Computed values

We ran r2SCAN meta-GGA on NaFe₅O₈ (space group R3̄m, #166) and found that its largest atomic spin magnetic moment is 4.030 Bohr magnetons.